Task: estimate the HSE06@PBE result for Li2PbMgP2O8 (P-3, no. 147) (+0.8% uniaxial strain along [11-20]).
Answer: theoretical band gap 6.42 eV

Q: What does HSE06@PBE give for MgPbZr2S6 (Pmm2, no. 25)?
A: The theoretical band gap is 2.54 eV.

Q: What does GW (G0W0 from PBE) give for SiCO4 (Cmmm, no. 65)?
A: The theoretical band gap is 3.44 eV.

Q: What does DFT-LDA give for Ag (silver) (at 4.5 GPa)?
A: The theoretical band gap is 0.00 eV.
Experimentally, Ag (Fm-3m) at ambient pressure has a band gap of 0 eV (a metal, no gap).

Task: estimate the GGA-PBEsol result for ScIn2GaO6 (R3) (+1% uniaxial strain along [1-100]).
Answer: theoretical band gap 2.39 eV

Task: estimate the GGA-PBE result for CaMnN2 (P6_3/mmc, no. 194) (+1% biaxial strain in the (11-20) plane).
Answer: theoretical band gap 0.00 eV

Task: estimate the DFT-LDA result for ordered In1.5Al0.5O3 (R3, no. 146).
Answer: theoretical band gap 1.40 eV

Q: What does GW (G0W0 from PBE) give for Y2OTe2 (P-6m2)?
A: The theoretical band gap is 1.19 eV.

Task: estimate the PBE0 result for ScAu2FeO4 (C2/m).
Answer: theoretical band gap 2.07 eV

Q: What does GGA-PBEsol give for HfZnO3 (R32, no. 155) (+1.5% uniaxial strain along [0001])?
A: The theoretical band gap is 3.32 eV.

Task: estimate the PBE+SOC result for cubic fluorite tin dioxide (at 3 GPa).
Answer: theoretical band gap 0.00 eV
Measurements on SnO2 (rutile, P42/mnm) at ambient pressure find a band gap of 3.6 eV (direct, low temperature).

Task: estimate the GGA-PBEsol result for SnSi2O6 (C222, no. 21) (on the lattice of GeSi2O6).
Answer: theoretical band gap 3.37 eV